Simulation summary

compound & case & method & remark & coverage-induced change in adsorption energy from the clean surface (positive if weaker) [eV] \\
\hline
HCOOH adsorbed on Mo(110) with a precoverage of 1.7 C₆H₆ nm⁻² & A = 1.75 nm² & RPBE//rev-vdW-DF2 & the same calculation in rev-vdW-DF2 missed its lab check on clean surfaces; the clean surface's cell may differ in width & 0.12 \\
SiH2Cl2 adsorbed on Si-terminated C54-TiSi2(111) precovered with 10.3 CH3 per nm² & 1.36 nm² cell & optB88-vdW//rev-vdW-DF2 & the same calculation in rev-vdW-DF2 missed its lab check on clean surfaces; the surface itself rearranges; the layer rearranges into a lower form than its reference; an adsorbed state may be short-lived; the layer has a lower arrangement that the search missed; may include a further rebuilding of the surface; it binds differently on the clean surface & 0.04 \\
Ni(CH₂CHCH₂)₂ adsorbed on the mixed aluminum/nickel-terminated (110) face of NiAl already covered with 6.4 CH₃ species per square nanometer & A = 0.94 nm² & r2SCAN+rVV10//rev-vdW-DF2 & the same calculation in rev-vdW-DF2 missed its lab check on clean surfaces; it binds differently on the clean surface & 0.49 \\
NH2NH adsorbed on Rh(211) precovered with 1.7 hfac per nm² & 1.78 nm² cell, hfac: hexafluoroacetylacetonate & optB88-vdW//rev-vdW-DF2 & the same calculation in rev-vdW-DF2 missed its lab check on clean surfaces; the layer rearranges into a higher form than its reference, and a lower one may exist; the layer has a lower arrangement that the search missed; the search may have missed a lower arrangement of the layer; the clean surface's cell may differ in width & -0.14 \\